Simulation summary

Li2ZnSiTe4 (I-42m) was studied in Boltzmann equation in r²SCAN, where its share of the lattice thermal conductivity that is tunnelling between modes at 300 K by the Boltzmann equation in r2SCAN equals 1.22 %, its ratio of the best direction's lattice thermal conductivity to the worst's at 300 K by the Boltzmann equation in r2SCAN equals 2.13, its lattice thermal conductivity in its worst direction at 300 K by the Boltzmann equation in r2SCAN equals 3.26 W/(m K), its mean width of the phonons, as a share of their frequency, at 300 K by the Boltzmann equation in r2SCAN equals 1.07 % and its mean lattice thermal conductivity in r2SCAN at 300 K equals 5.71 W/(m K).
Within hybrid DFT (HSE06), LiCa₂CuN₂ (P4₂/mnm) is found to have a calculated least direct gap of 2.12 eV.
Within the Boltzmann equation for a metal (on r²SCAN's electron-phonon coupling, with PBEsol's spin-orbit correction), CaAuIn₂ (Cmcm) is found to have a mean free path of electrons at 300 K in r2SCAN, with any correction for spin-orbit coupling of 13.3 nm, a phonon-limited resistivity at 300 K in r2SCAN, with any correction for spin-orbit coupling of 17.34 μΩ cm, a resistivity at 300 K of a square wire 8 nm wide in r2SCAN, with any correction for spin-orbit coupling of 35.9 μΩ cm, a Drude lifetime of the electrons at 300 K of 15.0 fs, a ratio of the highest to the lowest resistivity by direction in r2SCAN, with any correction for spin-orbit coupling of 1.45 and a phonon-limited resistivity at 300 K along the best direction in r2SCAN, with any correction for spin-orbit coupling of 14.42 μΩ cm.
Within r²SCANh, ZnGeAsP (I2₁2₁2₁) is found to have a calculated band gap of 1.70 eV.
AlCrCl₆ (C2) was studied in Boltzmann equation in r²SCAN+U+rVV10, where its share of the lattice thermal conductivity that is tunnelling between modes at 300 K by the Boltzmann equation in r2SCAN+U equals 1.96 % and its mean width of the phonons, as a share of their frequency, in r2SCAN+U at 300 K equals 1.1 %.
W₂GeAs₃ (P4̄m2) was studied in G0W0 from r²SCAN, where its lifetime of electrons at 2 eV by G0W0 equals 3.9 fs, its inelastic mean free path of electrons at 2 eV by G0W0 equals 1.7 nm, its inelastic mean free path of electrons at 5 eV by G0W0 equals 0.7 nm, its lifetime of holes at 2 eV by G0W0 equals 7.9 fs and its inelastic mean free path of holes at 2 eV by G0W0 equals 3.6 nm.
Within DFT (r2SCAN), Dy₃Al₄ (Immm) (remark: 4f levels left out) is found to have a calculated band gap of 0.00 eV.
rhombohedral LaWN₃(112̄0) surface was studied in r²SCAN+rVV10, where its surface energy equals 1.71 J/m2.
Cu₃GeS₄ (I4̄2m) was studied in DFT (r2SCAN), where its magnetic moment equals 0.00 μB/atom.
Within DFT (r2SCAN), MnP-type RhSb is found to have a bulk modulus of 147 GPa.
The (100) surface of Mn3Ta2O8 (I41/a) was studied in r²SCAN+U, where its surface energy equals 0.93 J/m2.
Within HSEsol, CdAsP (Pna21) is found to have a calculated band gap of 1.79 eV.